DFT results

Calculations on Sr4CuNi3Ge2Si2 (Fmm2) with r²SCAN (remark: doubtful: the cell and its end members may not have kept one structure) yield an enthalpy of mixing ΔH_mix from the P4mm end members Sr2Ni2GeSi and Sr2Cu2GeSi of 8.522 meV atom⁻¹.